DFT results

1. cubic LiRuIn2 (Fm-3m): DFT-PBEsol (remark: without LO-TO splitting) top optical phonon 347 cm⁻¹
2. AgGaSSe (C2/m): rVV10 (remark: without LO-TO splitting) top optical phonon 363 cm⁻¹